DFT results

LAK on r2SCAN geometries run on amorphous InGaZnO4 (cooled at 270 K/ps), Ga atom (bonded to 5 O; 3.64 Å from the defect) at an O vacancy (charge 0; the missing O was bonded to 1 In and 2 Zn; nearest metals Zn at 1.4 Å, In at 1.7 Å, Zn at 1.8 Å, In at 3.2 Å and Zn at 3.5 Å) (remark: such values missed their lab check; a learned potential made the glass; the structure isn't a minimum in HSE06) finished: ⁷¹Ga quadrupole coupling C_Q (eQV_zz/h) = 26.9 MHz